Computed values

At the transition-state theory on optB88-vdW//r²SCAN+rVV10 level, MoO2Cl2 adsorbed on a full inhibitor layer of butanal (bound by butanal → C4H7O* + ½ H2; 5.6 per nm²), less one molecule per cell, on bare TiN(100) (1.78 nm² cell) (remark: not checked against measurements; with estimated vibrations) shows a k<sub>B</sub> T² d ln k<sub>des</sub>/dT for molecular desorption at 400 °C of 1.79 eV, a log10 of the first-order rate constant for molecular desorption in s⁻¹ at 250 °C of 1.9, a log10 of the first-order rate constant for molecular desorption in s⁻¹ at 400 °C of 5.7 and a log10 of the first-order rate constant for molecular desorption in s⁻¹ at 550 °C of 8.2.

At the transition-state theory on ωB97M-V//r²SCAN+rVV10 level, acetic acid adsorbed on hydroxylated monoclinic ZrO2(-111), with 4.5 bridging OH per nm² (1.33 nm² cell) (remark: not checked against measurements; includes a rearrangement of the surface) shows a k<sub>B</sub> T² d ln k<sub>des</sub>/dT for molecular desorption at 250 °C of 1.45 eV, a log10 of the first-order rate constant for molecular desorption in s⁻¹ at 150 °C of -0.3, a log10 of the first-order rate constant for molecular desorption in s⁻¹ at 250 °C of 3.1, a log10 of the first-order rate constant for molecular desorption in s⁻¹ at 350 °C of 5.3 and a log10 of the first-order rate constant for molecular desorption in s⁻¹ at 450 °C of 6.9.

At the transition-state theory on r²SCAN+rVV10 level, HfI4 adsorbed on a full inhibitor layer of pyridine (bound by pyridine → pyridine*; 2.5 per nm²), less one molecule per cell, on bare Ru(0001) slab (1.57 nm² periodic slab model) (remark: not checked against measurements; the inhibitors move aside, over an unknown barrier; with estimated vibrations) shows a k<sub>B</sub> T² d ln k<sub>des</sub>/dT for molecular desorption at 250 °C of 3.97 eV, a log10 of the prefactor of molecular desorption in s⁻¹ at 250 °C of 18.5, a log10 of the first-order rate constant for molecular desorption in s⁻¹ at 150 °C of -28.8, a log10 of the first-order rate constant for molecular desorption in s⁻¹ at 250 °C of -19.7 and a log10 of the first-order rate constant for molecular desorption in s⁻¹ at 350 °C of -13.6.

According to transition-state theory on HSE06-D3(BJ)//r²SCAN+rVV10, 1-octanethiol adsorbed on amorphous SiO2 with 4.1 OH per nm² (2.90 nm² cell) (remark: not checked against measurements; one patch of a glass that a learned potential made; the slab has a lower form) has a k<sub>B</sub> T² d ln k<sub>des</sub>/dT for molecular desorption at 250 °C of 1.07 eV, a log10 of the first-order rate constant for molecular desorption in s⁻¹ at 150 °C of 5.6, a log10 of the first-order rate constant for molecular desorption in s⁻¹ at 250 °C of 8.1, a log10 of the first-order rate constant for molecular desorption in s⁻¹ at 350 °C of 9.7 and a log10 of the first-order rate constant for molecular desorption in s⁻¹ at 450 °C of 10.9.